Within HSE06, KCaSbCl6 [P312] is found to have a calculated E_g^dir of 4.461 eV.
SnCl2F [I4/mmm] (at 2 GPa) was studied in MVS, where its calculated E_g^dir equals 2.436 eV.